Calculated properties

Calculations on interstitial W in γ-InSe (R3m) (with the pure elements as reservoirs) with rev-vdW-DF2 with HSE06 band edges (remark: a lower state may be missing; not checked against measurements) yield a defect formation energy at mid-gap of 4.14 eV and a stable charge state q at midgap E_F of 0.00 e. With r²SCAN with HSE06 band edges, we obtain for an Au substitutional on Ti (Au_Ti) in anatase TiO2 (with the pure elements as reservoirs) (remark: not checked against measurements) a defect formation energy at mid-gap of 11.68 eV and a stable charge state q at midgap E_F of 1 e. Calculations on a Mg interstitial defect (Mg_i) in ordered AlSb0.5As0.5 (P-4m2) (an ordered alloy, with the pure elements as reservoirs) with HSE06 hybrid DFT (remark: a lower state may be missing; not checked against measurements) yield a defect formation energy at mid-gap of 0.88 eV, a stable charge state q at midgap E_F of 2 e, an E_f(q = +2, E_F = E_VBM) of -0.49 eV, an E_f(q = +1, E_F = E_VBM) of 0.63 eV and an E_f(q = 0, E_F = E_VBM) of 1.95 eV. With HSE06 hybrid DFT, we obtain for a K interstitial defect (K_i) in alpha-Ga2O3 (R-3c) (with the pure elements as reservoirs) (remark: a lower state may be missing; not checked against measurements) a defect formation energy at mid-gap of 5.25 eV, a stable charge state q at midgap E_F of 1 e and an E_f(q = +1, E_F = E_VBM) of 2.93 eV. With HSE06 hybrid DFT, we obtain for a Cr substitutional on Hf (Cr_Hf) in 1T-HfS2 (P-3m1) (with the pure elements as reservoirs) (remark: a hybrid suits this metal reservoir poorly; not checked against measurements) a defect formation energy at mid-gap of 2.87 eV, a stable charge state q at midgap E_F of -1 e, an E_f(q = 0, E_F = E_VBM) of 3.71 eV and an E_f(q = -1, E_F = E_VBM) of 3.79 eV. With r²SCAN with HSE06 band edges, we obtain for a Ti substitutional on Hf (Ti_Hf) in ordered Hf0.5Zr0.5O2 (P-1) (an ordered alloy, with the pure elements as reservoirs) (remark: not checked against measurements) a defect formation energy at mid-gap of 1.86 eV and a stable charge state q at midgap E_F of 0.00 e. With rev-vdW-DF2 with HSE06 band edges, we obtain for Co on Al's site in CuAu-ordered GaAlAs2 (P-4m2) (an ordered alloy, with the pure elements as reservoirs) (remark: not checked against measurements) a defect formation energy at mid-gap of 2.00 eV and a stable charge state q at midgap E_F of -1 e. With rev-vdW-DF2 with HSE06 band edges, we obtain for Cu on Ge's site in zinc-blende GeSi (F-43m) (with the pure elements as reservoirs) (remark: not checked against measurements) a defect formation energy at mid-gap of 1.52 eV and a stable charge state q at midgap E_F of -1 e. With HSE06 hybrid DFT, we obtain for a Ce substitutional on Al (Ce_Al) in wurtzite AlN (with the pure elements as reservoirs) (remark: a hybrid suits this metal reservoir poorly; not checked against measurements) a defect formation energy at mid-gap of 2.08 eV, a stable charge state q at midgap E_F of 0.00 e, an E_f(q = +1, E_F = E_VBM) of -0.44 eV and an E_f(q = 0, E_F = E_VBM) of 2.08 eV. Calculations on interstitial Cu in α-GeSe (Pnma) (with the pure elements as reservoirs) with HSE06 hybrid DFT (remark: a lower state may be missing; not checked against measurements) yield a defect formation energy at mid-gap of 0.64 eV, a stable charge state q at midgap E_F of 1 e, an E_f(q = +1, E_F = E_VBM) of -0.04 eV and an E_f(q = -1, E_F = E_VBM) of 2.04 eV. Calculations on a Cu interstitial defect (Cu_i) in B4C (Cm) (with the pure elements as reservoirs) with r²SCAN with HSE06 band edges (remark: a lower state may be missing; not checked against measurements) yield a defect formation energy at mid-gap of 3.64 eV and a stable charge state q at midgap E_F of 1 e. Calculations on a Sb substitutional on La (Sb_La) in hexagonal La2O3 (P-3m1) (with the pure elements as reservoirs) with rev-vdW-DF2 with HSE06 band edges (remark: not checked against measurements) yield a defect formation energy at mid-gap of 5.59 eV and a stable charge state q at midgap E_F of 0.00 e.